Calculated properties

Compound & Symmetry & System & Method & Result \\
\hline
triclinic Pt$_{3}$Ag$_{2}$ & P1, No. 1 & neutral missing Ag atom (site 3 of 4), 30-atom supercell & MS-B86bl & electronic density of states near the Fermi level (within about 0.4 eV) 0.907 states/eV per atom \\
tetragonal TiWNiCu & P4mm, No. 99 & - & r²SCAN+rVV10 & electronic density of states near the Fermi level (within about 0.4 eV) 0.762 states/eV per atom; electron spin polarization in an energy window around E$_{F}$ 11.75 %; largest local magnetic moment (spin contribution) 0.638 μ_B \\